compound; space group; functional; density of states within about 0.2 eV of the Fermi level [states/eV per atom]
rhombohedral Sn4Ge5C; R3m, no. 160; r2SCAN meta-GGA; 0.167